Calculated properties

- m-ZrO2, complex of a Cl atom occupying an O lattice site and an O vacancy defect, charge +2, spin 1/2, on the O site with 3 Zr at a mean 2.09 Å and the O site with 3 Zr at a mean 2.09 Å, about C1 symmetry, nucleus: Zr with 6 O at 2.03 to 2.29 Å and 1 Cl at 2.55 Å, 6.07 Å from the atom with the most spin: PBEsol on HSE06 geometries (remark: hardly checked against measurements for such a metal; much of the isotropic part may be the PAW potential's error; the isotropic part is numerically unsure by about 3 MHz; the orbital term is left out, and may be large; the isotropic part lacks core polarization) ⁹¹Zr Fermi contact term A_iso -12.9 MHz